Calculated properties

Crystal & Case & Method & Mean bond length of Sc [Å] \\
\hline
wurtzite Al0.75Sc0.25N with 4.17% of the anions replaced by As & cell and ions relaxed to zero stress, single Al36Sc12N46As2 SQS cell & r2SCAN+rVV10 & 2.095 \\